Calculated properties

PBEsol on r2SCAN geometries gives solute Ru atoms in tungsten semicarbide (space group P3̄1m, no. 162) (chemical potentials bounded by the elemental phases or spontaneous vacancy formation, competing compounds not considered) (remark: the same calculation in r2SCAN missed its lab check) a Q (V_W mechanism, equilibrium, W-rich, from the most stable site) of 4.47 eV and a Q (V_W mechanism, equilibrium, C-rich, from the most stable site) of 4.36 eV.
PBEsol on r2SCAN geometries gives solute Cu atoms in tungsten disilicide (space group I4/mmm, no. 139) (chemical potentials bounded by the elemental phases or spontaneous vacancy formation, competing compounds not considered) (remark: the same calculation in r2SCAN missed its lab check; may not be converged with the cell's size; this route is in doubt) a Q (V_W mechanism, equilibrium, W-rich, from the most stable site) of 12.02 eV, a Q (V_Si mechanism, equilibrium, W-rich, from the most stable site) of 2.72 eV, a Q (V_W mechanism, equilibrium, Si-rich, from the most stable site) of 8.67 eV and a Q (V_Si mechanism, equilibrium, Si-rich, from the most stable site) of 3.39 eV.